Rh5ZrY4 (P4/mmm, no. 123)
functional: DFT-r2SCAN
total magnetic moment per atom: 0.00 μ_B/atom